DFT results

At the PBEsol level, ZrWMo2N4 in P2/m (-1% biaxial strain in the (010) plane) shows a first-shell N bond distance (max.) of 2.241 Å and a strain component in the direction normal to (010) of 0.861 %.

At the PBEsol level, ScInAlN3 in Cm, #8 (-3.6% biaxial strain in the (001) plane) shows a first-shell N bond distance (max.) of 2.943 Å and a strain component in the direction normal to (001) of 9.035 %.

At the LDA level, beta-TaNO (+0.8% biaxial strain in the (010) plane) shows a first-shell N bond distance (max.) of 2.143 Å and a strain component in the direction normal to (010) of -0.565 %.

At the r2SCAN level, Ca4HfN4 in P-1, #2 shows a first-shell N bond distance (max.) of 2.082 Å.

At the PBE level, Nb7MoN8 in Pmm2 (-0.8% biaxial strain in the (010) plane) shows a first-shell N bond distance (max.) of 2.229 Å and a strain component in the direction normal to (010) of 0.466 %.

According to PBEsol, In2GaAlN4 in Cm, #8 (+0.8% biaxial strain in the (001) plane) has a first-shell N bond distance (max.) of 2.185 Å and a strain component in the direction normal to (001) of -0.706 %.

At the PBEsol level, InGaNAs in Pmm2, #25 (-3% biaxial strain in the (100) plane) shows a first-shell N bond distance (max.) of 2.189 Å and a strain component in the direction normal to (100) of 3.751 %.

At the r2SCAN level, W3Mo2N5 in Cm (-0.5% biaxial strain in the (100) plane) shows a first-shell N bond distance (max.) of 2.244 Å and a strain component in the direction normal to (100) of 0.480 %.

At the PBEsol level, Rb2N2O3Se2S in Pm, #6 (+0.8% biaxial strain in the (001) plane) shows a first-shell N bond distance (max.) of 1.250 Å and a strain component in the direction normal to (001) of -0.307 %.

At the PBEsol level, GaAlN2 in Pmn21, #31 (+3% biaxial strain in the (100) plane) shows a first-shell N bond distance (max.) of 1.994 Å and a strain component in the direction normal to (100) of -1.600 %.

At the LDA level, Ga3AlN2AsP in Cm, #8 (+1.5% biaxial strain in the (010) plane) shows a first-shell N bond distance (max.) of 2.062 Å and a strain component in the direction normal to (010) of -1.183 %.

At the PBE level, HfTi4N5 in Immm, #71 (at 4 GPa) shows a first-shell N bond distance (max.) of 2.196 Å and a change in cell volume of -1.438 %.

According to PBEsol, InGaAl2N4 in Pm (+1.5% biaxial strain in the (010) plane) has a first-shell N bond distance (max.) of 2.174 Å and a strain component in the direction normal to (010) of -0.959 %.

According to PBE, ZrTiN in Cmmm (-2% uniaxial strain along [010]) has a first-shell N bond distance (max.) of 2.231 Å and a mean transverse strain ε_trans of 0.487 %.

According to PBEsol, SiGe2N4 in P21/m, #11 (at 4 GPa) has a first-shell N bond distance (max.) of 1.845 Å and a change in cell volume of -1.859 %.

According to PBE, orthorhombic MgSiN2 in Pna21 (+2% uniaxial strain along [100]) has a first-shell N bond distance (max.) of 1.784 Å and a mean transverse strain ε_trans of -0.500 %.